Calculated properties

We ran MS-B86bl on Sc2N (P-3m1) and found that its computed band gap E_g is 0.0 eV.

When CdMg5S5Se (P3m1) is calculated with PET-OMAD-S (machine-learned potential) (remark: without LO-TO splitting), the top zone-centre optical mode is 388 cm-1.

We ran DFT-HSE06 on tetragonal ordered Sc0.5Al0.5N (P4/mmm) (+1.2% (001) biaxial strain) and found that its computed minimum direct band gap is 1.862 eV, its ΔE vs. the undeformed cell is 3.853 meV per atom and its average in-plane stress (σ_xx + σ_yy)/2 (tensile > 0) is 5.184 GPa.

When Mg2ZnCdSe4 (I-4) is calculated with vdW-DF-C09, the B_0 is 49 GPa.